Crystal	Space group	Case	Theory	Net magnetic moment [μB per atom]
Co3MnNi2Pt2	P-4m2	at p = 16 GPa	DFT-HSE06	1.5
Ir2NbO8V	Pmmm	-	DFT-PBEsol	0.1
dicesium uranium hexachloride (Cs2UCl6)	P-3m1	-	PBEsol+U	0.2
BaO6RuSb	P312	-	MS-B86bl	0.3
Co2Ta	Fd-3m	-	MS0	0.9
Co4GaMn3	I4/mmm	-	v2-sregTM	1.5
CoCu2I4	Fmm2	biaxial ε∥ = +1.5%, (001) plane	DFT-HSE06	0.0
Co2Cu	I4/mcm	-	DFT-HSE06	1.3
F2O6P2V	P-3	-	rev-vdW-DF2	0.1
MnMo7	P4/mmm	biaxial ε∥ = -0.8%, (100) plane	DFT-PBEsol	0.2
BaCrS2	P4/nmm	spins up-down-up-down	WC	0.0
Fe4MoTa	P-3m1	-	DFT-r2SCAN	1.3